formula  symmetry  method  remark  heat of formation [eV/atom]
Pb6S3SeTe2  Cm  r2SCAN  doubtful: it includes the strain energy of another functional's geometry  -0.47